Calculated properties

Within PBEsol, the (010) surface of LaPt2GeSi [Pmm2] (10.8 Å film) is found to have an average nearest-neighbor distance of 2.572 Å, a film thickness (nucleus to nucleus) of 9.211 Å and a minimum nearest-neighbour distance of 2.396 Å. Neutral antisite Te on the Se sublattice (Te$_\text{Se}$) (site 2 of 2) in monoclinic ordered CdSe$_{0.5}$Te$_{0.5}$ [P2, no. 3] (24-site supercell, all Δμ = 0 relative to the elemental phases) was studied in SevenNet-l3i5 (machine-learned potential), where its formation enthalpy equals 0.34 eV. A B atom occupying a C lattice site (B$_\text{C}$) (5-fold site) in hexagonal CHf [P6$_3$mc, no. 186] (site fraction 1/16) was studied in PBEsol, where its substitution energy equals 1.94 eV. Within MS2, monoclinic Ge$_2$O$_6$Ti(001) [C2, no. 5] (5.9 Å thick) is found to have an EA of 4.83 eV. Neutral H in an interstitial position (H$_\text{i}$) in trigonal MoN$_2$Ta [P3m1, no. 156] (32-site supercell, all Δμ = 0 relative to the elemental phases) was studied in PW91 (remark: doubtful: it includes the strain energy of another functional's geometry), where its formation enthalpy equals 1.61 eV. Within r2SCAN+rVV10, hexagonal NiSb is found to have a theoretical band gap E$_g$ of 0.00 eV. Within PBEsol, the neutral Mg self-interstitial (Mg$_\text{i}$) in rhombohedral CdMg$_2$O$_6$Zn$_3$ [R3, no. 146] (24-atom supercell) is found to have a largest displacement magnitude among host-lattice atoms of 2.110 Å. InGaNAs [R3m] (under -1% of biaxial strain in the (0001) plane (on the ordered crystal's own axes)) was studied in PBE, where its lattice parameter along the a axis equals 3.774 Å and its c-axis length equals 18.87 Å. Within PBEsol, monoclinic As$_3$Ga$_5$InP$_3$ [Pm, no. 6] is found to have a lattice parameter along the a axis of 5.612 Å, a unit-cell edge length b of 3.966 Å and a c-axis length of 11.94 Å. Within HSE06@PBE, tetragonal O$_6$SnSr$_2$Zr [P4/mbm, no. 127] is found to have a theoretical band gap E$_g$ of 4.30 eV. Within PBE, cubic ordered Al$_{0.75}$In$_{0.25}$N [P$\bar{4}$3m, no. 215] is found to have a bulk modulus B of 173 GPa. triclinic BaFe$_2$O$_8$P$_2$(100) [P$\bar{1}$, no. 2] (4.0 Å thick) was studied in vdW-DF-C09, where its EA equals 4.08 eV.